crystal	case	theory	remark	energy of the segregated solute minus that at its most stable site in bulk Rh [eV]
F diffusion along the coincidence interface of Rh(111) with TiN(001)	near-coincidence 16:11 cell, rotated through 4.3°, TiN layer under 2.4% and -0.8% in-plane strain	RPBE	the same calculation in r2SCAN missed its lab check; an idealized interface	-2.43
S GB diffusion, Σ5 (001) twist boundary in fcc Rh	-	PBEsol	the same calculation in r2SCAN missed its lab check	-1.33
Ti transport along the coincidence interface of Rh(111) with TaN(0001) of WC type, Ta-terminated	near-coincidence 16:13 cell, rotated through 13.9°, TaN layer under 1.5% and 1.5% in-plane strain	PBEsol	the same calculation in r2SCAN missed its lab check; an idealized interface	0.13
N diffusion along the coincidence interface of Rh(111) with N-terminated wurtzite AlN(000-1)	near-coincidence 4:3 cell, rotated through 30°, AlN layer under -0.1% and -0.1% in-plane strain	PBEsol	the same calculation in r2SCAN missed its lab check; an idealized interface	-0.30
Hf diffusion along the Rh(111)/O-terminated α-quartz SiO2(0001) coincidence interface	near-coincidence 13:4 cell, rotated through 13.9°, SiO2 layer under -1.5% and -1.5% in-plane strain	PBEsol	the same calculation in r2SCAN missed its lab check; an idealized interface; metastable, as the host can rebuild around the defect	-2.41
P diffusion along the coincidence interface of Rh(111) with Al-terminated α-Al2O3(0001)	matched at 3:1 surface cells, rotated by 30°, Al2O3 strained by -2.2% and -2.2%	RPBE	the same calculation in r2SCAN missed its lab check; an idealized interface; the cell's two interfaces act on each other across the thin layer	-0.90